Computed values

HSE06 hybrid DFT run on diamond cubic Si (Fd-3m), Au on Si's site next to Ga on Si's site, in its lowest form at each charge (remark: the spin is unsure) finished: defect level E(+1/0) − E_v, hydrostatic strain with ΔV/V₀ = -1.5% = 0.212 eV, defect level E(+1/0) − E_v, hydrostatic strain with ΔV/V₀ = +1.5% = 0.206 eV, charge transition level ε(+1/0) relative to the VBM at -2% biaxial strain in the (001) plane, most favorable defect orientation = 0.211 eV, charge transition level ε(+1/0) relative to the VBM at +2% biaxial strain in the (001) plane, most favorable defect orientation = 0.100 eV, Fermi level above E_V at which the stable charge state changes between +1 and 0, for the lowest-energy defect orientation at -1% strain under uniaxial stress along [110] = 0.131 eV, Fermi level above E_V at which the stable charge state changes between +1 and 0, for the lowest-energy defect orientation at +1% strain under uniaxial stress along [110] = 0.207 eV
LC-ωPBE-D3(BJ)/SMD//B3LYP-D4 run on splitting in aqueous solution, by the F⁻ anion with the NH4⁺ cation, of the Si–N bond in the Si(NHSiH3)2(NH2)-NH2 cluster used to model silicon nitride, reactants plus 3 explicit H2O, preformed etchant complex conc. 1 M, associative mechanism (remark: this method missed its lab check; ωB97M-V's Si-N barriers are far below those from measured etch rates) finished: ΔG‡ at 25 °C (maximum rise in G from the reactants or any prior minimum) = 44.9 kJ mol⁻¹, log10 of the pseudo-first-order Eyring rate constant per bond in s⁻¹ at 25 °C and 1 mol/L preassociated etchant = 4.9
r²SCAN ΔSCF on r²SCAN+rVV10 geometries run on pristine (-111) facet of m-ZrO2, surface Zr atom (bonded to 6 O and H; 1.4 Å below the adsorbate-free surface's top heavy atom) beside intact adsorbed SiHMe3, at a coverage of 0.75/nm² (remark: its lab check passed, but had no case like this; at best metastable, as a reacted form is lower; less sure for a transition metal in a compound) finished: Zr 3d5/2 BE shift from the substrate signal = -0.01 eV, Zr 3d5/2 BE shift from the substrate line (initial-state part only) = -0.03 eV, screening component of the substrate-referenced zirconium 3d5/2 binding-energy shift = 0.02 eV
RPBE//rev-vdW-DF2 run on reaction MoBr4* + H* → MoBr3* + HBr* on Si-terminated Mo3Si(110) precovered with 14.8 H per nm², lateral cell area: 1.35 nm² (remark: the layer rearranges into a higher form than its reference, and a lower one may exist; an adsorbed state may be short-lived; the barrier may be too high, as the path starts above the reactants' lowest state) finished: E_a relative to separately adsorbed reactants = 1.95 eV
rev-vdW-DF2 run on surface reaction Al(C2H5)F2_ads → AlF2_ads + C2H5_ads on Ni2Al3(10-11), Al termination (remark: this method puts whole depositions too far uphill) finished: energy of reaction with all species adsorbed separately = 0.27 eV
r²SCAN with half a core hole run on Ga-Zn-O in the amorphous phase (Ga:Zn at. ratio 1:2), O atom (of a hydroxyl; neighbours Ga at 2.04 Å (which has 5 O), Zn at 2.08 Å (4 O); H at 0.979 Å; 0.98 Å from the defect) at interstitial H (charge +1; as a hydroxyl; nearest metals Ga at 2.4 Å, Zn at 2.5 Å, Zn at 2.6 Å, Zn at 2.8 Å and Ga at 2.9 Å), convolved with a 1 eV broadening function, energies calibrated on the observed peak of ZnO (remark: not checked against measurements; a learned potential made the glass; includes a lasting rearrangement of the glass) finished: maximum cross-section σ_max of the 1st of 2 O K-edge absorption peaks = 0.73 Mb, cross section at the 2nd of 2 maxima in the O K-edge NEXAFS = 1.32 Mb
PBEsol on rescaled r²SCAN geometries run on cubic Al2Sc (No. 227), freestanding 1.96-nm-thick (111)-oriented thin film, 17-atomic-layer slab, both surfaces Al-terminated, unrelaxed spacing of 1.64 Å to the subsurface Sc layer, T = 300 K, transport along [1-21] (remark: not checked against measurements) finished: ballistic Landauer conductance per unit width at μ − E_F = -0.2 eV = 13.6 G₀/nm, ballistic Landauer conductance per unit width at μ − E_F = -0.1 eV = 12.2 G₀/nm, ballistic Landauer conductance per unit width at μ − E_F = +0.1 eV = 9.09 G₀/nm, ballistic Landauer conductance per unit width at μ − E_F = +0.2 eV = 8.66 G₀/nm
PBEsol on HSE06 geometries run on alpha-Al2O3 (R-3c), Ge on Al's site next to La on Al's site, charge +2, spin 1/2, about C1 symmetry, nucleus: La with 11 O at 2.13 to 3.04 Å, part of the defect, 4.13 Å from the atom with the most spin finished: integrated spin magnetization in the atom's Voronoi volume = 0.039 electrons
r²SCAN+rVV10 run on clean Ir(111) surface, band of the antisymmetric C-H stretch of CH3 bonded to N (the highest in wavenumber of 3 such; one mode per cell) at the reacting site after the step Hf(NMe2)4 → Hf(NMe2)3* + NMe2*, A_cell = 1.0 nm² (remark: such values missed their lab check in r2SCAN+rVV10; the product may have lower forms) finished: ν̃_harm = 3119 cm-1, anharmonic vibrational frequency in the Morse approximation = 2982 cm-1, harmonic band position after H → D exchange = 2304 cm-1
r2SCAN meta-GGA run on Ga-Zn-O in the amorphous phase (Ga:Zn at. ratio 1:1), O atom (bonded to 2 Ga and 2 Zn; to 1 Ga and 2 Zn without the defect; 2.59 Å from the defect) at interstitial H (charge -1; as H on metal; nearest metals Zn at 1.6 Å, Zn at 1.8 Å, Ga at 3.1 Å, Ga at 3.2 Å and Zn at 3.3 Å) (remark: not checked against measurements; a learned potential made the glass; usually not the lowest form at this charge; without the cell's charged background, about 0.2 eV higher per unit of positive charge; with the core hole its sign may differ) finished: O 1s binding energy shift in the initial-state approximation, relative to the O mean in the pristine film = -0.06 eV, defect-induced initial-state shift in the O 1s binding energy of the same atom = 0.35 eV
r²SCAN+rVV10 on r²SCAN geometries run on hexagonal Ru (No. 194), decohesion at a (0001) layer of palladium atoms substituting for ruthenium, 3.95 Pd atoms/nm² (1 per 4 primitive surface cells), charge-neutral supercell, cleaved between atomic layers 2.13 Å apart (remark: the same calculation in r2SCAN missed its lab check) finished: change in relaxed work of separation per Pd atom (bulk-to-surface segregation energy, negative if embrittling) = -0.93 eV, change in relaxed work of separation ΔW_sep/W_sep,0 relative to the pure crystal = -9.0 %
ωB97M-V//ωB97X-D3(BJ) run on gaseous Mo(CO)3(py), name: tricarbonyl(pyridine)molybdenum (remark: not checked against measurements) finished: adiabatic electron affinity (AEA) = 1.32 eV
r2SCAN meta-GGA run on Ru at the Mo(110)/TaN(0001) coincidence interface with Ta-terminated WC-type TaN, most stable site, solute coverage 1 atom per 1.05 nm², 15:14 coincidence cell, 0.4° rotation, TaN strained 1.4% and -0.7% (remark: an idealized interface, with no sites tried inside the TaN) finished: nearest Mo neighbour distance from the Ru solute = 2.68 Å, nearest Ta neighbour distance from the Ru solute = 2.77 Å, Ru solute charge from Bader analysis = -0.99 e, V_Vor(Ru solute) = 16.2 Å³
HSE06 hybrid DFT run on InAl3As4 (P-43m), Ru on In's site, an ordered alloy finished: nearest-neighbor Ru-As distance (charge state -2) = 2.46 Å, magnitude of the Ru displacement from its lattice site for defect charge -2 = 0.00 Å
transition-state theory with Eckart tunneling on ωB97M-V//ωB97X-D3(BJ) run on SiF4 + SiCl(CH3)3 → SiClF3 + SiF(CH3)3 (gas-phase ligand exchange) (remark: not checked against measurements) finished: log10 per-collision reaction probability (HPL, 100 °C) = -25.9, log10 per-collision reaction probability (HPL, 200 °C) = -21.5, log10 per-collision reaction probability (HPL, 300 °C) = -18.7, log10 per-collision reaction probability (HPL, 400 °C) = -16.6
TASK run on N substituting for O near the a-Al2O3/a-InGaZnO4 interface, distance to interface 2 = 2.6 Å, in a-Al2O3, Al coordination number 2 (remark: one site in one model; a metastable level in HSE06; the glass itself may hold the carrier; not converged with the cell's size; its depth differs with its charge; the same calculation in HSE06 missed its lab check) finished: trap energy E_T − E_V for the +2/+1 transition, with respect to the a-InGaZnO4 valence band = 0.39 eV
PBEsol on rescaled r²SCAN geometries run on cubic Ag (No. 225), freestanding 0.71-nm-thick (111)-oriented thin film, thickness: 3 atomic layers, top-side adsorbate: ordered N at 6.9 atoms/nm², temperature: 300 K, transport direction: [10-1] (remark: not checked against measurements) finished: ballistic conductance normalised to width = 4.44 G₀/nm, ballistic conductance normalised to cross-sectional area = 0.490 ×10¹⁵ S/m², bulk-normalized ballistic conductance per area = 0.530, conductivity relative to bulk at the same constant relaxation time = 0.279, G_bal/G_bal,clean along the same crystal direction = 0.504
r2SCAN meta-GGA run on a-InGaZnO4 (cooling rate 270 K/ps), Zn atom (bonded to 4 O; to 5 O without the defect; 1.87 Å from the defect) at an O vacancy (charge +2; the missing O was bonded to 1 In, 1 Ga and 1 Zn; nearest metals Zn at 1.9 Å, In at 2.2 Å, Zn at 2.5 Å, Ga at 3.1 Å and Zn at 3.4 Å) (remark: such values missed their lab check; a learned potential made the glass; includes a lasting rearrangement of the glass) finished: ⁶⁷Zn quadrupole coupling C_Q (eQV_zz/h) = 36.8 MHz, η (EFG) = 0.30
HSE06 hybrid DFT run on AlN, Co replacing Al (Co_Al), charge 0, spin 2, about Cs symmetry, nucleus: Al with 4 N at 1.88 to 1.90 Å, 3.12 Å from the atom with the most spin, mean of 2 alike (remark: the isotropic part lacks core polarization) finished: principal ²⁷Al hyperfine coupling of smallest magnitude = 0.45 MHz, principal ²⁷Al hyperfine coupling of second-largest magnitude = 0.82 MHz, ²⁷Al principal hyperfine constant A_ii (largest in magnitude) = 2.57 MHz
r2SCAN meta-GGA run on cubic Al (No. 225), S interstitial defect (S_i), ground-state configuration, S adjacent to 4 Al finished: closest S-Al contact = 2.20 Å, d(S–nearest ideal Al site) = 1.72 Å
r²SCAN+rVV10 run on lithium and tantalum co-doped zinc blende GaN, 8.33 at.% Li and 8.33 at.% Ta on the cation sublattice, σ = 0, single SQS configuration, Ga40Li4Ta4N48 (remark: not checked against measurements) finished: energy relative to the wurtzite phase = -19.7 meV per formula unit
PBE0-D3(BJ)/SMD//B3LYP-D4 run on the aqueous cleavage of the B-N bond of B(NH2)2-NHB(NH2)2 (a cluster model of boron nitride) by HF2⁻, 3 further explicit waters, etchant at 1 mol/L, associative path (remark: this method missed its lab check) finished: Gibbs free energy of the reactant complex relative to the separated reactants at 25 °C = 29.7 kJ mol⁻¹, G(TS1) − G(separated reactants) for B–F formation at 25 °C = 64.3 kJ mol⁻¹, G_rel of the 1st intermediate (adduct, T = 25 °C, referenced to separated reactants) = 2.8 kJ mol⁻¹, second-intermediate free energy referenced to the free reactants (adduct, 25 °C) = 51.1 kJ mol⁻¹, relative Gibbs energy of intermediate 3 (adduct, 25 °C, separated reactants = 0) = 31.3 kJ mol⁻¹, Gibbs free energy of the fourth transition state (B-N bond cleavage) relative to the separated reactants at 25 °C = 48.6 kJ mol⁻¹
PBEsol ΔSCF on r²SCAN+rVV10 geometries run on clean Mo(110) surface, O atom (in Cl3OW; bonded to W, and to Mo of the surface) of reacted WOCl4 (split into Cl3OW (on Mo) and Cl (on Mo)), at a coverage of 0.89/nm² (remark: not checked against measurements; other products may be lower) finished: BE(O 1s) + Φ(adsorbate-free surface) − BE(O 1s, O bonded to W in WOCl4 gas) = -3.71 eV
ωB97M-V/SMD//B3LYP-D4 with no outer waters run on [WO2(H2SiO4)(H3SiO4)(OH)(H2O)]²⁻ in aqueous solution, distorted octahedral, singlet, ligand bound by 2 O, protonated at O ×5; ligand, in any protonation state: silicate finished: q_IAO(most positive H) = 0.421 e
ωB97M-V//ωB97X-D3(BJ) run on the gas-phase abstraction Ir(acac)3 + CH3 → Ir(CH3C(O)CHC(CH2)O)(acac)2 + CH4, acac: acetylacetonate (remark: this method missed its lab check on activation energies) finished: enthalpy of activation at 298 K (doublet pathway, from separated reactants) = 37.8 kJ mol⁻¹
r2SCAN meta-GGA run on amorphous In-Ga-Zn-O (In:Ga:Zn = 1:4:1), O atom (bonded to 1 In and 2 Ga; 3.79 Å from the defect) at an O vacancy holding one H (charge -1; as H on metal; the missing O was bonded to 1 In and 3 Ga; nearest metals Ga at 1.8 Å, Ga at 2.0 Å, In at 2.5 Å, Ga at 2.5 Å and Ga at 3.1 Å) (remark: such values missed their lab check; a learned potential made the glass; metals trap two of the electrons, and in HSE06 such forms are almost never as stable as charge +1) finished: NQCC C_Q for ¹⁷O = 3.96 MHz, η (EFG) = 0.68
GGA-PBEsol run on rock-salt TaC (Fm-3m), Nb migration by the vacancy mechanism, path: the lowest for long-range travel, on Ta's site, paired with a vacancy of Ta (remark: a rival form or path lies close; not checked against measurements) finished: diffusion barrier at -1.5% volume change under isotropic (hydrostatic) strain = 5.811 eV, diffusion barrier at +1.5% volume change under isotropic (hydrostatic) strain = 5.380 eV, lowest migration barrier over all orientations under -2% biaxial strain in the (001) plane = 5.698 eV, lowest migration barrier over all orientations under +2% biaxial strain in the (001) plane = 4.677 eV, lowest migration barrier over all orientations with uniaxial stress along [100] giving -1% strain = 5.486 eV, lowest migration barrier over all orientations with uniaxial stress along [100] giving +1% strain = 5.392 eV
HISS run on nitrogen vacancy (V_N) in the vicinity of the Al2O3/Al0.25Ga0.75N(0001) interface, 4.0 Å into the Al0.25Ga0.75N from interface 1, the Ga face, (0001), of Al0.25Ga0.75N against Al2O3, total charge +1, reaction: the N vacancy + H2 → 2 H on its cations (remark: one path at one site in one model; the H2 is bound to the site; the start is hardly a minimum; not checked against measurements) finished: ΔE‡ (forward) = 0.01 eV, reaction energy ΔE_r (E_FS − E_IS) = -2.03 eV
r2SCAN meta-GGA run on complex of one oxygen vacancy and 2 hydrogen atoms near the interface of SiO2 on the polar surfaces of GaN, interface 2, GaN (000-1) (N face)/amorphous SiO2, d = 1.4 Å into the SiO2 (remark: one site in one model; a metastable level in HSE06; the same calculation in HSE06 missed its lab check) finished: defect transition level (+1/0) above E_V of GaN = 1.29 eV
HSE06 hybrid DFT run on vacant Si site near the boundary between HfSiO4 and a Si(001) substrate, 4-fold Si-coordinated site in Si, 8.6 Å away from interface 1, where the upper Si(001) face meets HfSiO4 (remark: one site in one model; the defect moves or rebonds away from this site; this method missed its lab check) finished: isotropic Si-29 hyperfine coupling constant of the atom with the largest spin density, charge state -1 = -275.9 MHz
optB88-vdW//rev-vdW-DF2 run on surface reaction CH3NH2_ads → CH3_ads + NH2_ads on NiAl(100), Al termination (remark: the same calculation in rev-vdW-DF2 missed its lab check) finished: energy barrier for the surface reaction from the adsorbed initial state = 1.76 eV, transition-state energy relative to the gas-phase reactant = 0.27 eV
r2SCAN meta-GGA run on In-Zn-O in the amorphous phase (In:Zn at. ratio 2:1), O atom (bonded to 2 In and 2 Zn; 2.92 Å from the defect) at interstitial H (charge -1; as H on metal; nearest metals Zn at 1.8 Å, In at 1.9 Å, Zn at 2.3 Å, Zn at 2.9 Å and In at 3.5 Å) (remark: such values missed their lab check; a learned potential made the glass; usually not the lowest form at this charge) finished: NQCC C_Q for ¹⁷O = -0.71 MHz, η (EFG) = 0.83